Calculated properties

Formula  Symmetry  Case  Functional  net magnetic moment μ [Bohr magnetons per atom]
cubic perovskite KMnF3  Pm-3m  -  PBE+U  0.00
Fe2Co2PdNi3  Pmm2  -  WC  1.40
rhombohedral NdOF  R-3m  -4.5% biaxial strain in the (0001) plane  DFT-PBEsol  1.00
Ta₂V₂Se₃STe₄  -  free-standing 2D crystal, keeping the Ta₂Nb₂Se₃STe₄ lattice  DFT-PBEsol  0.30